First-principles data

Lu5Y3O12 (space group I212121), at 600 K; DFT-r2SCAN; 100 × F_cubic/F_harmonic at classical thermal displacements 20; percent of heat-carrying phonon scattering due to four-phonon processes 5; 100 × κC/(κP + κC) 14
HoBi2O4Br (space group P4/mmm); DFT-r2SCAN (remark: 4f levels left out); convex hull distance ΔE_hull 0.0 meV/atom; density 8.73 g cm⁻³; formation energy with SOC -2.103 eV atom⁻¹
Ni(VO)2(PO4)2 (space group P21/c, #14), T = 300 K; r2SCAN+U; 100 × F_cubic/F_harmonic at classical thermal displacements 13; percent of heat-carrying phonon scattering due to four-phonon processes 12; 100 × κC/(κP + κC) 11
La2HfO5 (space group C2/c, #15), p-type carriers; HSE06+SOC; largest ratio of power factor to scattering time at 300 K 20 ×10¹⁰ W/(m K² s); largest ratio of power factor to scattering time at 600 K 26 ×10¹⁰ W/(m K² s); largest ratio of power factor to scattering time at 900 K 27 ×10¹⁰ W/(m K² s)